1. monoclinic Tc2Zr2C3 (space group C2/m), (31-1) surface plane: RPBE (remark: on (31−1), C next to C, Tc and Zr, O to Zr) RPBE energy barrier for CO dissociation from the molecularly adsorbed state 1.26 eV, transition-state energy ETS for dissociative adsorption of CO with the RPBE functional -0.07 eV